DFT results

| Formula | Symmetry | Theory | Theoretical band gap [eV] |
|---|---|---|---|
| ordered Mg0.5Hg0.5O | #166 | r²SCAN | 2.4 |